{"formula": "cubic SiC (3C, F-43m) with 3.12% of the silicon atoms replaced by indium (1.5×10²¹ cm⁻³)", "case": "periodic array of neutral dopants, at the undoped r2SCAN lattice, no spin-orbit coupling", "xc": "HSE06 on r2SCAN geometries", "remark": "not checked against measurements; unreliable, as the coarse k-mesh may polarize the carriers falsely; its carriers are neither clearly free nor bound", "minority-spin CBM minus majority-spin CBM [eV]": 0.005}